Computed values

At the r2SCAN + spin-orbit coupling level, As1 Gd2 O8 V1 (I-4m2, #119) shows a magneto-crystalline anisotropy energy density K_MCA of 0.21 MJ/m³ and a magnetic anisotropy energy (MAE) of 0.11 meV per magnetic atom.
According to r2SCAN + spin-orbit coupling, Na3Tl3VCl8 (R-3m) has a magneto-crystalline anisotropy energy density K_MCA of -0.011 MJ/m³ and a magnetic anisotropy energy (MAE) of -0.027 meV per magnetic atom.
According to r2SCAN + spin-orbit coupling, VSb2 (I4/mcm) has a magneto-crystalline anisotropy energy density K_MCA of -0.10 MJ/m³ and a magnetic anisotropy energy (MAE) of -0.040 meV per magnetic atom.
At the r2SCAN + spin-orbit coupling level, V2FeSi (Ama2) shows a magneto-crystalline anisotropy energy density K_MCA of 0.073 MJ/m³ and a magnetic anisotropy energy (MAE) of 0.022 meV per magnetic atom.
At the r2SCAN + spin-orbit coupling level, La2TiZnAs2O2 (P-4m2) shows a magneto-crystalline anisotropy energy density K_MCA of 0.047 MJ/m³ and a magnetic anisotropy energy (MAE) of 0.045 meV per magnetic atom.
According to r2SCAN + spin-orbit coupling, Ni1 Pt1 (Pmc21, #26) has a magneto-crystalline anisotropy energy density K_MCA of 0.14 MJ/m³ and a magnetic anisotropy energy (MAE) of 0.023 meV per magnetic atom.
At the r2SCAN + spin-orbit coupling level, Ni4 Rh2 Zn1 (C2/m, #12) shows a magneto-crystalline anisotropy energy density K_MCA of 1.07 MJ/m³, a magnetic anisotropy energy (MAE) of 0.093 meV per magnetic atom, an anisotropy field of 4.4 T, a magnetic hardness parameter √(K/(μ₀M_s²)) of 1.88 and a theoretical (BH)_max of 75 kJ/m³.
According to r2SCAN + spin-orbit coupling, Cr2 Ni1 Pd9 (P4/mmm, #123) has a magneto-crystalline anisotropy energy density K_MCA of 0.063 MJ/m³ and a magnetic anisotropy energy (MAE) of 0.023 meV per magnetic atom.
At the r2SCAN + spin-orbit coupling level, Ba1 Mn1 S2 (P4/nmm, #129) shows a magneto-crystalline anisotropy energy density K_MCA of 0.12 MJ/m³ and a magnetic anisotropy energy (MAE) of 0.072 meV per magnetic atom.
At the r2SCAN + spin-orbit coupling level, Co2 Mo1 (Cmcm, #63) shows a magneto-crystalline anisotropy energy density K_MCA of 0.84 MJ/m³ and a magnetic anisotropy energy (MAE) of 0.096 meV per magnetic atom.
According to r2SCAN + spin-orbit coupling, Cr1 V3 W2 (Cmmm, #65) has a magneto-crystalline anisotropy energy density K_MCA of 0.12 MJ/m³ and a magnetic anisotropy energy (MAE) of 0.031 meV per magnetic atom.
According to r2SCAN + spin-orbit coupling, La2 Mn1 Ni9 (Cmmm, #65) has a magneto-crystalline anisotropy energy density K_MCA of 0.24 MJ/m³, a magnetic anisotropy energy (MAE) of 0.088 meV per magnetic atom, an anisotropy field of 1.4 T, a magnetic hardness parameter √(K/(μ₀M_s²)) of 1.25 and a theoretical (BH)_max of 39 kJ/m³.
According to r2SCAN + spin-orbit coupling, MnNiIr2 (P4/mmm) has a magneto-crystalline anisotropy energy density K_MCA of -18.9 MJ/m³ and a magnetic anisotropy energy (MAE) of -6.1 meV per magnetic atom.
At the r2SCAN + spin-orbit coupling level, MnRu2 (Cmcm) shows a magneto-crystalline anisotropy energy density K_MCA of 0.49 MJ/m³ and a magnetic anisotropy energy (MAE) of 0.12 meV per magnetic atom.
According to r2SCAN + spin-orbit coupling, TaCoRh2 (P4/mmm) has a magneto-crystalline anisotropy energy density K_MCA of -1.86 MJ/m³ and a magnetic anisotropy energy (MAE) of -0.64 meV per magnetic atom.
At the r2SCAN + spin-orbit coupling level, Ir1 Pd5 (Cmmm, #65) shows a magneto-crystalline anisotropy energy density K_MCA of 1.44 MJ/m³, a magnetic anisotropy energy (MAE) of 0.80 meV per magnetic atom, an anisotropy field of 14 T and a magnetic hardness parameter √(K/(μ₀M_s²)) of 5.28.
According to r2SCAN + spin-orbit coupling, Cr2 Te4 Ti1 (C2/m, #12) has a magneto-crystalline anisotropy energy density K_MCA of 0.64 MJ/m³, a magnetic anisotropy energy (MAE) of 0.23 meV per magnetic atom, an anisotropy field of 3.0 T, a magnetic hardness parameter √(K/(μ₀M_s²)) of 1.67 and a theoretical (BH)_max of 57 kJ/m³.
At the r2SCAN + spin-orbit coupling level, Al4 Cu1 Ni15 (P4/mmm, #123) shows a magneto-crystalline anisotropy energy density K_MCA of 0.0066 MJ/m³ and a magnetic anisotropy energy (MAE) of 0.0006 meV per magnetic atom.
According to r2SCAN + spin-orbit coupling, Ni12 Sc1 (I4/mmm, #139) has a magneto-crystalline anisotropy energy density K_MCA of 0.023 MJ/m³ and a magnetic anisotropy energy (MAE) of 0.0018 meV per magnetic atom.
At the r2SCAN + spin-orbit coupling level, double perovskite Ca2CrTaO6 shows a magneto-crystalline anisotropy energy density K_MCA of 0.0073 MJ/m³ and a magnetic anisotropy energy (MAE) of 0.0052 meV per magnetic atom.
At the r2SCAN + spin-orbit coupling level, Ti2Fe3Sn2 (R3m) shows a magneto-crystalline anisotropy energy density K_MCA of 1.10 MJ/m³ and a magnetic anisotropy energy (MAE) of 0.26 meV per magnetic atom.
At the r2SCAN + spin-orbit coupling level, Al3 Fe1 Ni12 (P4/mmm, #123) shows a magneto-crystalline anisotropy energy density K_MCA of -0.080 MJ/m³ and a magnetic anisotropy energy (MAE) of -0.015 meV per magnetic atom.
According to r2SCAN + spin-orbit coupling, Mn5 Ni1 Rh4 (P4/mmm, #123) has a magneto-crystalline anisotropy energy density K_MCA of 0.18 MJ/m³, a magnetic anisotropy energy (MAE) of 0.026 meV per magnetic atom, an anisotropy field of 0.25 T, a magnetic hardness parameter √(K/(μ₀M_s²)) of 0.26 and a theoretical (BH)_max of 318 kJ/m³.
According to r2SCAN + spin-orbit coupling, Cr1 Mn1 Pd14 (P4/mmm, #123) has a magneto-crystalline anisotropy energy density K_MCA of -0.22 MJ/m³ and a magnetic anisotropy energy (MAE) of -0.16 meV per magnetic atom.